DFT results

* reaction of SiClF2CH3 with HF to form SiClF3 and CH4 in the gas phase: transition-state theory with Eckart tunneling on ωB97M-V//ωB97X-D3(BJ) (remark: this method missed its lab check on rates) log10 of the fraction of collisions leading to reaction at 100 °C (high-pressure limit) -25.1, log10 of the fraction of collisions leading to reaction at 200 °C (high-pressure limit) -20.8, log10 of the fraction of collisions leading to reaction at 300 °C (high-pressure limit) -18.0, log10 of the fraction of collisions leading to reaction at 400 °C (high-pressure limit) -16.0
* gas-phase oxidative addition Ir(hfac)(CO) + H2O → IrH(hfac)(OH)(CO), hfac: hexafluoroacetylacetonate: transition-state theory with Eckart tunneling on ωB97M-V//ωB97X-D3(BJ) (remark: this method missed its lab check on rates; overstated, as the saddle lies below the reactants; may be far slower at low pressure) log10 of the fraction of collisions leading to reaction at 100 °C (high-pressure limit) 0.0, log10 of the fraction of collisions leading to reaction at 200 °C (high-pressure limit) -0.2, log10 of the fraction of collisions leading to reaction at 300 °C (high-pressure limit) -0.7, log10 of the fraction of collisions leading to reaction at 400 °C (high-pressure limit) -1.2